## GaN (gallium mononitride), (101̄0) slab, film thickness 8.3 Å
PBE results
valence band maximum below the vacuum level: 5.6 eV
measured: GaN (P63mc): ionisation energy = 7.5 eV (p-type; sum of electron affinity and band gap)